Computed values

rhombohedral P1 Se2 Sn2 (R-3m) by rev-vdW-DF2 => formation energy per atom -0.2 eV per atom
rhombohedral Cd3 Mg1 Se5 Sn1 (R3m) by DFT-r2SCAN => formation energy per atom -0.7 eV per atom